DFT results

Calculations on the reaction O-H* + SiH3(NSi2H6) → O-SiH2(NSi2H6)* + H2 (first ligand exchange) on amorphous SiO₂ with a surface OH concentration of 4.1 per nm² (in-plane supercell area 1.45 nm²) with r2SCAN+rVV10 (remark: one patch of a glass that a learned potential made) yield a transition-state interatomic distance of the H–H bond made in the reaction of 1.21 Å, a TS distance between the Si and O atoms that become bonded of 1.80 Å, a TS distance between the H and O atoms that become bonded of 1.12 Å, a R(O-H) in the transition-state geometry, shorter of the two bonds broken of 1.07 Å, a R(O-H) in the transition-state geometry, longer of the two bonds broken of 1.27 Å and a transition-state interatomic distance of the Si–H bond broken in the reaction of 1.69 Å.